[DFT-r2SCAN] RuNiGe (P4/nmm): mass density = 9.796 g/cm3, mean nearest-neighbour (NN) spacing = 2.406 angstrom, lattice parameter along the a axis = 3.575 angstrom, c-axis length = 6.164 angstrom, average nearest-neighbor distance at the 13-coordinate Ru site = 2.812 angstrom
[DFT-r2SCAN] ZrRhNiZn (F-43m): mass density = 8.966 g/cm3, mean nearest-neighbour (NN) spacing = 2.675 angstrom, lattice parameter along the a axis = 6.177 angstrom, average nearest-neighbor distance at the 8-coordinate Zn site = 2.675 angstrom
[DFT-PBEsol] GaAl2PAs2 (Imm2): mass density = 3.843 g/cm3, mean nearest-neighbour (NN) spacing = 2.396 angstrom, lattice parameter along the a axis = 3.959 angstrom, b lattice parameter = 11.88 angstrom, c-axis length = 5.597 angstrom, average nearest-neighbor distance at the 4-coordinate As site = 2.448 angstrom
[DFT-PBEsol] LaZrBi (P4/nmm): mass density = 8.566 g/cm3, mean nearest-neighbour (NN) spacing = 3.149 angstrom, lattice parameter along the a axis = 4.441 angstrom, c-axis length = 8.632 angstrom, average nearest-neighbor distance at the 5-coordinate La site = 3.299 angstrom
[DFT-r2SCAN] MgSnS3 (Pnma): mass density = 3.864 g/cm3, mean nearest-neighbour (NN) spacing = 2.528 angstrom, lattice parameter along the a axis = 6.660 angstrom, b lattice parameter = 9.674 angstrom, c-axis length = 6.382 angstrom, average nearest-neighbor distance at the 6-coordinate Mg site = 2.708 angstrom
[DFT-r2SCAN] YLiAu4 (R3m): mass density = 13.40 g/cm3, mean nearest-neighbour (NN) spacing = 2.734 angstrom, lattice parameter along the a axis = 5.533 angstrom, c-axis length = 12.39 angstrom, average nearest-neighbor distance at the 6-coordinate Li site = 2.611 angstrom
[DFT-r2SCAN] Zr6PtCu (Pm-3): mass density = 8.304 g/cm3, mean nearest-neighbour (NN) spacing = 2.790 angstrom, lattice parameter along the a axis = 5.442 angstrom, average nearest-neighbor distance at the 12-coordinate Cu site = 3.046 angstrom
[DFT-r2SCAN] Mg2Zn3S2Se3 (R3m): mass density = 3.987 g/cm3, mean nearest-neighbour (NN) spacing = 2.423 angstrom, lattice parameter along the a axis = 4.000 angstrom, c-axis length = 49.21 angstrom, average nearest-neighbor distance at the 4-coordinate Mg site = 2.488 angstrom
[DFT-r2SCAN] Pt2Pd2Co3Ni (C2/m): mass density = 13.10 g/cm3, mean nearest-neighbour (NN) spacing = 2.641 angstrom, lattice parameter along the a axis = 9.092 angstrom, b lattice parameter = 5.376 angstrom, c-axis length = 5.380 angstrom, angle between the a and c axes of the conventional cell = 126.1 °
[DFT-r2SCAN] InGaP2 (P-4m2), superlattice with 3/3 periodicity: mass density = 4.467 g/cm3, mean nearest-neighbour (NN) spacing = 2.448 angstrom, lattice parameter along the a axis = 4.004 angstrom, c-axis length = 17.14 angstrom, mean separation ⟨d⟩ between indium and its 4 closest neighbors = 2.528 angstrom, mean separation ⟨d⟩ between gallium and its 4 closest neighbors = 2.394 angstrom
[DFT-PBEsol] Pb7Si3 (R3m): mass density = 7.701 g/cm3, mean nearest-neighbour (NN) spacing = 2.761 angstrom, lattice parameter along the a axis = 4.211 angstrom, c-axis length = 64.65 angstrom, average nearest-neighbor distance at the 4-coordinate Pb site = 2.977 angstrom
[DFT-r2SCAN] Y2VCu3 (R-3m): mass density = 6.472 g/cm3, mean nearest-neighbour (NN) spacing = 2.820 angstrom, lattice parameter along the a axis = 5.338 angstrom, c-axis length = 13.08 angstrom, average nearest-neighbor distance at the 12-coordinate Cu site = 2.900 angstrom
[DFT-r2SCAN] Na2SnZrS4 (P2/m): mass density = 3.627 g/cm3, mean nearest-neighbour (NN) spacing = 2.693 angstrom, lattice parameter along the a axis = 6.869 angstrom, b lattice parameter = 3.868 angstrom, c-axis length = 6.979 angstrom, angle between the a and c axes of the conventional cell = 108.5 °
[DFT-HSE06] Mg3HgTe4 (P-43m), ε_[001] = +1.5%, uniaxial: mass density = 4.753 g/cm3, mean nearest-neighbour (NN) spacing = 2.806 angstrom, d_min(Te–first shell) = 2.799 angstrom, maximum first-shell Te–neighbour separation r_max = 2.850 angstrom, average Poisson strain = -0.587 %
[DFT-r2SCAN] YAgTeSe (Cmm2): mass density = 6.175 g/cm3, mean nearest-neighbour (NN) spacing = 2.830 angstrom, lattice parameter along the a axis = 9.458 angstrom, b lattice parameter = 10.37 angstrom, c-axis length = 4.423 angstrom, mean separation ⟨d⟩ between tellurium and its 5 closest neighbors = 2.970 angstrom
[DFT-r2SCAN] Ba3Ti2S7 (I4/mmm): mass density = 4.171 g/cm3, mean nearest-neighbour (NN) spacing = 2.621 angstrom, lattice parameter along the a axis = 4.796 angstrom, c-axis length = 25.34 angstrom, average nearest-neighbor distance at the 6-coordinate Ti site = 2.420 angstrom
[DFT-r2SCAN] zinc-blende ZnS, +1.6% (110) biaxial strain: mass density = 4.051 g/cm3, mean nearest-neighbour (NN) spacing = 2.343 angstrom, d_min(S–first shell) = 2.343 angstrom, maximum first-shell S–neighbour separation r_max = 2.357 angstrom, out-of-plane strain normal to (110) = -1.111 % [lab value: unstrained ZnS (sphalerite, F-43m): density 4.09 g/cm³]
[DFT-r2SCAN] HfNbAl4 (F-43m): mass density = 6.399 g/cm3, mean nearest-neighbour (NN) spacing = 2.735 angstrom, lattice parameter along the a axis = 7.329 angstrom, average nearest-neighbor distance at the 16-coordinate Hf site = 3.072 angstrom
[DFT-HSE06] Pt4P3N5 (R3): mass density = 11.41 g/cm3, mean nearest-neighbour (NN) spacing = 1.778 angstrom, lattice parameter along the a axis = 7.275 angstrom, c-axis length = 8.988 angstrom, mean N NN distance = 1.554 angstrom, mean P NN distance = 1.650 angstrom
[DFT-r2SCAN] Pt8Cu2ZnHg (I4/mmm): mass density = 18.20 g/cm3, mean nearest-neighbour (NN) spacing = 2.707 angstrom, lattice parameter along the a axis = 3.941 angstrom, c-axis length = 22.96 angstrom, average nearest-neighbor distance at the 12-coordinate Cu site = 2.682 angstrom
[DFT-r2SCAN] cobalt digermanide (C2/m): mass density = 7.923 g/cm3, mean nearest-neighbour (NN) spacing = 2.393 angstrom, lattice parameter along the a axis = 8.317 angstrom, b lattice parameter = 3.396 angstrom, c-axis length = 7.015 angstrom, angle between the a and c axes of the conventional cell = 120.2 ° [lab value: CoGe2 (face-centered orthorhombic): density 7.5 g/cm³]
[r2SCAN+rVV10] SrPbO2 (P4mm): mass density = 7.768 g/cm3, mean nearest-neighbour (NN) spacing = 2.361 angstrom, mean separation ⟨d⟩ between lead and its 4 closest neighbors = 2.327 angstrom, mean separation ⟨d⟩ between strontium and its 4 closest neighbors = 2.463 angstrom
[DFT-r2SCAN] Al5InAs6 (P-31m): mass density = 5.092 g/cm3, mean nearest-neighbour (NN) spacing = 2.639 angstrom, lattice parameter along the a axis = 6.588 angstrom, c-axis length = 6.067 angstrom, mean separation ⟨d⟩ between aluminum and its 6 closest neighbors = 2.652 angstrom, mean separation ⟨d⟩ between indium and its 6 closest neighbors = 2.761 angstrom
[DFT-PBEsol] Sc2InTe (R3m): mass density = 5.631 g/cm3, mean nearest-neighbour (NN) spacing = 2.899 angstrom, lattice parameter along the a axis = 3.762 angstrom, c-axis length = 23.99 angstrom, average nearest-neighbor distance at the 6-coordinate Te site = 2.857 angstrom